Calculated properties

compound, case, theory, remark, result
methylated a-SiO2 (SiOCH model) with 2.8 Si-CH3 and 1.4 OH per nm², "reaction O-H* + Ru(EtCp)(NC4H4) → O-Ru(EtCp)* + pyrrole (Ru(EtCp)(NC4H4) = (ethylcyclopentadienyl)(pyrrolyl)ruthenium), 1.45 nm² cell, gas at 10 Pa", transition-state theory on HSE06-D3(BJ)//r2SCAN+rVV10, r2SCAN+rVV10 missed its lab check on sticking probabilities; one patch of a glass that a learned potential made; the slab may have a lower form, "log10 of the net rate per site in s⁻¹ at 150 °C, for this reaction in the absence of competing ones -8.9; log10 of the net rate per site in s⁻¹ at 250 °C, for this reaction in the absence of competing ones -6.6; log10 of the net rate per site in s⁻¹ at 350 °C, for this reaction in the absence of competing ones -5.1; log10 of the net rate per site in s⁻¹ at 450 °C, for this reaction in the absence of competing ones -4.4"
amorphous Si3N4 with 4.3 NH2 and 4.3 NH per nm², "reaction N-H* + HfCl4 → N-HfCl3* + HCl at a full inhibitor layer of HCOOH (bound by HCOOH + NH2* → CHO2* + NH3; 4.3 per nm²), less one molecule per cell,, 1.16 nm² cell, gas at 10 Pa", transition-state theory on optB88-vdW//r2SCAN+rVV10, not checked against measurements; its edge-sharing tetrahedra may be unusually reactive; one patch of a glass that a learned potential made; the slab has a lower form; with estimated vibrations, "log10 of the net rate per site in s⁻¹ at 150 °C, for this reaction in the absence of competing ones -5.8; log10 of the net rate per site in s⁻¹ at 250 °C, for this reaction in the absence of competing ones -1.8; log10 of the net rate per site in s⁻¹ at 350 °C, for this reaction in the absence of competing ones -0.6"